Computed values

According to r²SCAN+U, UVO5 in Pbcm (at 600 K) has a lattice thermal conductivity along the a axis of 4.7 W/(m K), a κ_L along b of 1.9 W/(m K) and a κ_lat (c axis) of 3.6 W/(m K). According to r²SCAN+SOC, hole transport in alpha-strontium cyanamide has a S (300 K, doping 1e+18 cm⁻³) of 618 uV/K, a S (300 K, doping 1e+19 cm⁻³) of 420 uV/K, a S (300 K, doping 1e+20 cm⁻³) of 225 uV/K and a S (300 K, doping 1e+21 cm⁻³) of 99 uV/K. According to r²SCAN, Ca2SiB2O7 in P-421m (at 300 K) has a cubic force at classical thermal amplitudes (% of harmonic) of 12, a four-phonon percentage of the total scattering rate of heat-carrying phonons of 4 and a percentage of lattice thermal conductivity from wave-like tunnelling of 7. At the r²SCAN level, EuCO3 in Pnma (at 300 K) shows a frequency at 50% cumulative lattice thermal conductivity for 100 nm grains of 58 1/cm and a frequency at 90% cumulative lattice thermal conductivity for 100 nm grains of 184 1/cm.